Calculated properties

Within PET-OMat-S+D3(BJ) (machine-learned potential), neutral Al(B) in orthorhombic GaAlBN3 [#36] (24-atom cell, chemical potentials of the pure elements) is found to have a formation energy of -0.9 eV.
Within DFT (r2SCAN), the (11-20) surface plane of rhombohedral Ru2Rh2Co3 [#160] (film thickness 5.2 Å) (remark: doubtful) is found to have a surface energy of 2.5 J/m².
Neutral V(Pd) in orthorhombic Y4PdS2 [#63] (simulation box of 28 atoms) was studied in HISS, where its density of states within about 0.4 eV of the Fermi level equals 0.534 states/eV per atom.
Within r²SCAN+SOC, rhombohedral HfZrTi3N5 [#160] is found to have a formation energy of -1.9 eV per atom.
The (100) surface plane of tetragonal FeCoPd2 [#139] (film thickness 3.7 Å) was studied in DFT (LDA), where its density of states within about 0.2 eV of the Fermi level equals 1.045 states/eV per atom, its spin polarisation near the Fermi level equals -72.61 % and its largest spin moment on one atom equals 3.124 μB.
Within MS1, tetragonal PtPdAgGa [#99] (remark: doubtful: it includes the strain energy of another functional's geometry) is found to have a formation energy of -0.4 eV per atom.
Within hybrid DFT (HSE06), Sb(S) (next to 6 Sr) in tetragonal Sr4PbS5 [#139] (1 of 25 replaced) is found to have a net spin moment of the cell of 1 μB and a largest spin moment on one atom of 0.530 μB.
Within rev-vdW-DF2, monoclinic SiGe2Sb3Te9 [#8] is found to have a formation energy of -0.1 eV per atom.
A thin (110)-oriented layer of CuGeP2 (thickness: approx. 8 Å, indexing: ordered cell, substitution: Sb for outermost P) was studied in HISS (remark: doubtful), where its electron affinity equals 5.0 eV.
A 2D form of orthorhombic Sb3AsS6 [#26] (number of layers: 1) was studied in rev-vdW-DF2 (remark: doubtful), where its ionization energy equals 5.9 eV.
Within hybrid DFT (HSE06), the (11-20) surface plane of hexagonal Y2PTe [#194] (film thickness 10.1 Å) is found to have a calculated band gap of 0.0 eV.
tetragonal Ti6O2N [#136] was studied in DFT-PBEsol (remark: doubtful: the cell is unstable against strain in DFT), where its elastic constant C11 equals 144.8 GPa, its elastic constant C12 equals 357.5 GPa, its elastic constant C13 equals 113.2 GPa, its elastic constant C33 equals 404.2 GPa and its elastic constant C44 equals 151.8 GPa.
Within PET-OMAD-S (machine-learned potential), rhombohedral Zr8Ga4BC3 [#166] is found to have an elastic Debye temperature of 428.6 K.
Within DFT-PBEsol, Co(Ta) in monoclinic TaTe4 [#15] (1 of 6 replaced) is found to have a substitution energy of 2.3 eV.
Within r²SCAN+rVV10, CuGaOS [P21/c] (remark: doubtful) is found to have a hole mass (harmonic mean over directions) of 1.796 m_e.
Experiment gives Te (A8, P3121) a work function of 4.76 eV (photoelectric). The (001) surface plane of cubic Te [#221] (film thickness 6.5 Å) was studied in DFT-PBEsol, where its work function equals 4.7 eV.
As(S) (site 2 of 6) in monoclinic Mg3Cd4S6Se [#8] (1 of 12 replaced) was studied in SevenNet-0+D3(BJ) (machine-learned potential), where its substitution energy equals 2.6 eV.
Pt(Ag) (6-fold site) in hexagonal LaAg5 [#191] (1 of 30 replaced) was studied in TM, where its density of states within about 0.4 eV of the Fermi level equals 0.604 states/eV per atom.
A (11-20) film of BaRhCu2 (about 8 Å thick (on the ordered crystal's own axes), with Ni for the outermost Cu) was studied in DFT (r2SCAN), where its density of states within about 0.2 eV of the Fermi level equals 0.771 states/eV per atom, its spin polarisation near the Fermi level equals -46.87 % and its largest spin moment on one atom equals 0.668 μB.
A thin (010)-oriented layer of Hg3ZnS4 (thickness: approx. 8 Å, indexing: ordered cell, substitution: Se for outermost S) was studied in HSEsol, where its ionization energy equals 6.0 eV.
Within DFT (r2SCAN), the (010) surface of Ti3VC2N2 [Cm] (7.4 Å film) is found to have a work function of 3.5 eV.
The (10-10) surface plane of trigonal Ca2MgAg3 [#164] (film thickness 4.3 Å) was studied in vdW-DF2 (remark: doubtful), where its work function equals 2.8 eV.
Within rVV10, In(Mo) (site 1 of 2) in trigonal Mo2V2S3Te5 [#156] (1 of 6 replaced) is found to have a lattice constant a of 3.505 Å, a lattice constant c of 26.74 Å, a mean distance from the doped site to its 6 nearest neighbours of 2.881 Å and a change in volume per atom of 2.671 %.
Cd3Hg2S2Te3 [Cm] was studied in Stillinger-Weber (force field), where its volume equals 30 Å³ per atom.
hexagonal NiRu7 [#187] was studied in RPA@PBEsol (remark: doubtful: it includes the strain energy of another functional's geometry), where its energy of mixing from Ru and Ni in the P63/mmc structure equals 61.44 meV/atom.
Within mBEEF, monoclinic BaAg2VSe2S2 [#5] (remark: doubtful: it includes the strain energy of another functional's geometry) is found to have a formation energy of -0.9 eV per atom.
Within vdW-DF-C09, As(S) in orthorhombic LuSBr [#59] (1 of 8 replaced) is found to have a net spin moment of the cell of 1 μB and a largest spin moment on one atom of 0.547 μB.
A neutral vanadium-on-magnesium antisite (site 3 of 3) in tetragonal Mg6VFeO8 [#123] (32-atom cell, chemical potentials of the pure elements) was studied in DFT (r2SCAN) (remark: doubtful: the cells may differ in a second way, such as a distortion that only some of them made, so their differences needn't come from the stated change), where its formation energy equals 1.6 eV.
Within hybrid DFT (HSE06), half-Heusler TiIrAs is found to have a volume of 17 Å³ per atom.
The (110) surface plane of tetragonal Ti2NbZn3 [#123] (film thickness 6.0 Å) was studied in r²SCAN+D3(BJ), where its density of states within about 0.2 eV of the Fermi level equals 1.203 states/eV per atom.
Zr4AsSeS4 [Cm] was studied in DFT (r2SCAN), where its density of states within about 0.4 eV of the Fermi level equals 0.411 states/eV per atom and its energy of mixing from Zr4AsSe5 and Zr4AsS5 in the C2/m structure equals -4.845 meV/atom.
Within DFT (r2SCAN), neutral P(Al) (site 2 of 3) in orthorhombic InAl5P6 [#21] (24-atom cell, chemical potentials of the pure elements) is found to have a formation energy of 3.4 eV.